- Cr2B (space group I4/mcm), dilute Zr solute: DFT (r2SCAN) Cr-site substitutional solution enthalpy of Zr 1.64 eV, heat of solution of zirconium on the chromium sublattice at the solubility limit 3.13 eV, relaxation volume of Zr on the Cr site 10.8 Å3